DFT results

Formula & Case & Method & Remark & Saddle-point energy with respect to the gaseous reactant [eV] & E$_{TS}$(covered) − E$_{TS}$(clean), both relative to the gas phase [eV] \\
\hline
the reaction MoO2I2* → MoOI2* + O* on Mo(110) precovered with 10.7 CO per nm² & 1.12 nm² cell & rev-vdW-DF2 & this method missed its lab check on clean surfaces' barriers; the saddle has no imaginary mode on a rigid slab & -1.04 & 4.82 \\